Simulation summary

At the GGA-PBEsol level, Ge₄CoSi₁₁ [No. 8] (middle pair) shows a minimum distance between the two cobalt atoms of 3.978 Å.